Calculated properties

Calculations on an O dangling bond (backed by one Si) with added CH3 near the interface of SiO2 on the polar faces of 4H-SiC (a-SiO$_{2}$, 3.3 Å from interface 1 with the Si-terminated (0001) face of 4H-SiC) with r²SCAN (remark: one site in one model; a lower structure may be missing; the same calculation in HSE06 missed its lab check) yield a transition level above valence band of 4H-SiC (+2/0) of 0.29 eV.